DFT results

With ωB97X-D3(BJ), we obtain for gaseous B(allyl)Cl2⁻ (doublet, anion of: (allyl)dichloroborane) a zero-point energy correction of 2.027 eV.

Calculations on the gas-phase dissociative electron attachment e⁻ + InMeBr → InBr⁻ + CH3 with ωB97M-V//ωB97X-D3(BJ) (remark: not checked against measurements) yield a reaction threshold energy from thermochemistry at 0 K of 0.10 eV.

With HSE06, we obtain for Co on Ti's site in anatase TiO2 (I41/amd) (in its lowest form at each charge) (remark: an unsure charge correction; the supercell may bias an open shell's anisotropy; not checked against measurements) a hydrostatic strain-induced shift in formation energy for charge state q = -1 at ΔV/V = +1.5%, with E_F at the valence band maximum of -17 meV, a formation energy at +2% (001) biaxial strain relative to the unstrained crystal, charge state -1, Fermi level at the valence band maximum of -186 meV and an E_form(ε = +1%) − E_form(ε = 0), uniaxial σ ∥ [100], q = -1, E_F = E_V, lowest-energy orientation of -36 meV.

Calculations on a C atom (bonded to 2 H, C and Si) of intact adsorbed Si(nPr)Cl3 on clean (0001) surface of ruthenium (surface concentration Γ = 0.99 nm⁻²) with r²SCAN ΔSCF on r²SCAN+rVV10 geometries (remark: not checked against measurements; at best metastable, as a reacted form is lower) yield a core-level C 1s binding-energy shift (relative to C bonded to 2 H, C and Si in gaseous Si(nPr)Cl3, after adding the adsorbate-free surface's work function) of -0.98 eV, an initial-state part of the C 1s shift (relative to C bonded to 2 H, C and Si in gaseous Si(nPr)Cl3, after adding the adsorbate-free surface's work function) of 1.15 eV and a final-state (screening) part of the C 1s shift (relative to C bonded to 2 H, C and Si in gaseous Si(nPr)Cl3, after adding the adsorbate-free surface's work function) of -2.13 eV.

With ωB97M-V//ωB97X-D3(BJ), we obtain for gaseous SiCl4(NHMe2) (name: tetrachloro(dimethylamine)silicon) (remark: not checked against measurements) a vertical ionization energy of 10.31 eV, an adiabatic ionization energy (cation is a weakly bound complex of fragments) of 8.02 eV, an electron affinity E(optimized neutral) − E(optimized anion) of 0.74 eV and a vertical detachment energy (VDE) of the anion of 2.19 eV.

With r²SCAN, we obtain for a free-standing 0.69 nm thick (111) film of Al (Fm-3m) (3 atomic layers, 300 K, current along [10-1]) (remark: not checked against measurements) a ballistic-limit G/W (chemical potential shift Δμ = -0.2 eV) of 9.98 G₀/nm, a ballistic-limit G/W (chemical potential shift Δμ = -0.1 eV) of 10.2 G₀/nm, a ballistic-limit G/W (chemical potential shift Δμ = +0.1 eV) of 11.2 G₀/nm and a ballistic-limit G/W (chemical potential shift Δμ = +0.2 eV) of 11.6 G₀/nm.

Calculations on SiMe3(NMe2) adsorbed on β-Si3N4(0001) with 6.0 F and 6.0 NH per nm² (coverage 0.67 per nm², intact) with r²SCAN+rVV10 yield an adsorption-induced deformation energy of the surface of 0.01 eV, a deformation energy of the adsorbate of 0.04 eV, an interaction energy between the deformed adsorbate and the deformed surface of -0.57 eV and a non-local dispersion part of the adsorption energy of -0.38 eV.

With r²SCAN+rVV10//rev-vdW-DF2, we obtain for an adlayer of CH3O on the Al termination of RuAl(100) (cell cross-section 1.07 nm^2) (remark: not checked against measurements; the surface itself rearranges; at best metastable in rev-vdW-DF2; a forced packing, past saturation) an adlayer energy of formation normalized per adsorbate, 13.0 adsorbates per nm², reference gases CH4, H2O and H2 of 0.71 eV.

With PBE0-D3(BJ)/SMD//B3LYP-D4, we obtain for aqueous-phase Ge–H bond breaking by the OH⁻ ion in Ge(GeH3)3-H (a molecular model of germanium) (3 additional explicit waters, etchant concentration 1 mol/L, direct mechanism with no adduct formation, alternative to the lowest-energy path located) (remark: this method missed its lab check; ωB97M-V's barriers for Ge and SiGe are far above those from measured etch rates) a largest free energy barrier at 25 °C measured from the reactants or any preceding minimum of 127.8 kJ mol⁻¹.

With r²SCAN+rVV10, we obtain for an unsupported 5-cation-layer (111) slab cleaved from ferroelectric o-Hf0.5Zr0.5O2 (Pca21) (polar axis c, Hf and Zr in alternate planes, with 1 × (O²⁻ added on the positive face and O²⁻ taken off on the negative face) per 45 Å² cell) (remark: not checked against measurements; it may have no barrier to the lower form; only metastable) a mean bond length in cation plane 1 from the P+ surface of 2.100 Å, a mean bond length in cation plane 2 from the P+ surface of 2.142 Å, a mean bond length in cation plane 3 from the P+ surface of 2.136 Å, a mean bond length in cation plane 4 from the P+ surface of 2.134 Å and a mean bond length in cation plane 5 from the P+ surface of 2.095 Å.

With r²SCAN with HSE06 band edges, we obtain for P on O's site in ferroelectric LiTaO3 (R3c) (remark: an unsure finite-size correction; the host's gap is unsure; this method missed its lab check) a (+7/+5) charge transition level above the VBM of 2.71 eV and a (+7/+5) charge transition level below the CBM of 2.73 eV.

With transition-state theory on rev-vdW-DF2//r²SCAN+rVV10, we obtain for the reaction Hf(MeCp)2Me(OMe) → C14H19HfO* + H* (by C-H scission; Hf(MeCp)2Me(OMe) = methoxo(methyl)bis(methylcyclopentadienyl)hafnium) at a full inhibitor layer of acetic acid (bound by AcOH → C2H3O2* + ½ H2; 7.4 per nm²), less one molecule per cell, on bare tungsten(110) (1.48 nm² surface unit cell, gas-phase pressure of 10 Pa) (remark: not checked against measurements; a product has no bond to the surface, and might desorb; an unconfirmed saddle; assumes that the H is carried off; with estimated vibrations) a log10(net TOF / s⁻¹) at 150 °C, without competing reactions of -26.9, a log10(net TOF / s⁻¹) at 250 °C, without competing reactions of -22.6 and a log10(net TOF / s⁻¹) at 350 °C, without competing reactions of -19.6.

Calculations on H2 adsorbed on a full inhibitor layer of butyl(dimethylamino)dimethylsilane (bound by SiMe2(nBu)(NMe2) + H* → SiC6H15* + C2H7N; 0.7 per nm²) on methyl-terminated amorphous SiO2 with residual OH (2.8 Si-CH3 and 1.4 OH per nm²), a model of SiOCH (simulation cell cross-section 1.45 nm²) with r²SCAN+rVV10 (remark: one patch of a glass that a learned potential made; the slab may have a lower form) yield a change in the surface-normal dipole moment per cell on adsorption, positive if its positive end is on the vacuum side of 0.00 e Å, a ZPE correction to the adsorption energy of 0.01 eV and an entropy change on adsorption (harmonic approximation, 250 °C, 1 bar) of -31 J/(mol K).

Calculations on polar o-Hf0.5Zr0.5O2 with 6.25% of the cations replaced by Ce (+2% biaxially strained (111) film, disorder represented by a single Hf15Zr15Ce2O64 SQS, concerted polarization flip, polar and spacer layers exchanging roles) with r²SCAN+rVV10 (remark: another path to the same state is lower) yield a transition-state cell volume normalised by the number of cation sites of 36.43 Å^3 and a calculated VBM–CBM gap (at the transition state) of 2.45 eV.

With ωB97M-V//ωB97X-D3(BJ), we obtain for the gas-phase dissociation GaMe(NHtBu)⁻ → GaMe + NHtBu⁻ (remark: not checked against measurements) a dissociation energy at 0 K of 2.32 eV.

With DD-PBE0 on r²SCAN geometries, we obtain for an excess K atom in non-crystalline Si4O5N2 (charge state +1, E_F at midgap, averaged over the lowest-energy site of each cell) (remark: not checked against measurements; a learned potential made the glass) an E_sol (ref. free K atom) of -3.05 eV.

With DD-RSH-CAM, we obtain for a copper dopant on an aluminum site in corundum (aluminium oxide) (remark: less sure for a partly filled d or f shell; the host's gap may be too wide; this method missed its lab check) a (+1/0) charge transition level above the VBM of 1.49 eV, a (+1/0) charge transition level below the CBM of 8.49 eV, a (0/-1) charge transition level above the VBM of 3.32 eV, a (0/-1) charge transition level below the CBM of 6.66 eV, a (-1/-2) charge transition level above the VBM of 7.31 eV and a (-1/-2) charge transition level below the CBM of 2.67 eV.

With rev-vdW-DF2, we obtain for skutterudite iridium triphosphide a mean atomic volume of 16.4 Å3/atom.

With HSE06-D3(BJ)//r²SCAN+rVV10 with a ωB97M-V cluster correction, we obtain for the etch step (*Si)GeCl3 + Cl(g) → *Si• + GeCl4(g) (Cl• breaking the last Ge-Si back bond, from the Ge side; once the site has reacted with 2 Cl2; Ge in place of the reacting Si atom) on Si(100)-(2×1), with one Cl on each dimer atom (1.18 nm² cell) (remark: r2SCAN+rVV10 missed its lab check on barriers; a lower path may exist; includes the strain of a crowded layer; semilocal DFT tends to lower or remove radicals' barriers) an activation barrier relative to the adsorbed state of 0.58 eV.

Calculations on a lithium dopant on a carbon site in 4H-silicon carbide (substitutional site 2a, coordination number 4 with Si ligands, mean bond length at the site 1.89 Å) with DD-RSH-CAM yield a nearest-neighbour Li–C distance, charge state +3 of 1.93 Å, an off-centre displacement of the Li atom at charge +3 of 1.70 Å, a nearest-neighbour Li–C distance, charge state +2 of 1.92 Å, an off-centre displacement of the Li atom at charge +2 of 1.73 Å, a nearest-neighbour Li–C distance, charge state +1 of 1.89 Å and an off-centre displacement of the Li atom at charge +1 of 1.77 Å.

Calculations on non-polar orthorhombic (Pbcn) HfO2 with Zr on 50% of the cation sites, with the dopants filling adjacent cation planes in turn, normal to the polar phase's c axis (σ = 0, Hf16Zr16O64 supercell) with r²SCAN yield a short lattice constant of the pseudocubic cell of 4.946 Å, a middle pseudocubic lattice parameter of 5.228 Å and a long-axis lattice parameter of the pseudocubic cell of 5.732 Å.

With r²SCAN+rVV10, we obtain for a free-standing (110) film of 8 cation layers cut from polar orthorhombic (Pca21) HfO2 (polar axis c, with 3 HCl taken up on each face per 36 Å² cell) (remark: not checked against measurements; some molecules are loosely bound and turn easily; sensitive to the arrangement of H) a mean bond length of Cl bound to 1 cation (at the face with the lower vacuum level) of 2.40 Å, a mean Bader charge of Cl bound to 1 cation (at the face with the lower vacuum level) of -0.64 e, a ⟨M–Cl⟩ bond length of 2-coordinated Cl at the lower-vacuum-level termination of 2.61 Å, a ⟨q_Bader⟩ of Cl bound to 2 cations at the lower-E_vac surface of -0.67 e, a ⟨M–O⟩ bond length of 3-coordinated O at the lower-vacuum-level termination of 2.07 Å and a ⟨q_Bader⟩ of O bound to 3 cations at the lower-E_vac surface of -1.30 e.

With r²SCAN on PBEsol geometries, we obtain for a random distribution of F on the Ir sublattice of IrAl (Pm-3m) (2.8 defects per 100 lattice sites, i.e. 6% of the Ir sublattice) (remark: many defects may have changed form on relaxing) a DOS at E_F of 0.14 states/(eV atom).

Calculations on an In atom (bonded to 5 O; 2.36 Å from the defect) at interstitial H (charge -1; as a hydroxyl; nearest metals Zn at 2.2 Å, In at 2.4 Å, Zn at 2.5 Å, In at 2.6 Å and Zn at 2.6 Å) in amorphous In-Zn mixed oxide with a molar In-to-Zn ratio of 1:3 with LAK on r²SCAN geometries (remark: such values missed their lab check, which had only other elements; a learned potential made the glass; it may ionize in a larger cell; metals trap two of the electrons, and in HSE06 such forms are almost never as stable as charge +1; includes a lasting rearrangement of the glass) yield a ¹¹⁵In quadrupolar coupling constant C_Q of 214 MHz.